r2SCAN hyperfine tensors run on NV⁻ center in diamond with 0.55% ¹³C under (+0.5, +0.5, 0)% strain finished: nuclear memories per centre = 0.221
PBE (216 sites) and PyCCE run on OV⁰ in 3C-SiC (3% ¹³C, 0.5% ²⁹Si) at strain ε = (−1%, −1%, 0%) finished: nuclear memories per centre = 0.428, Ramsey time T2* = 1.64 µs, Hahn-echo time T2 = 1.32 ms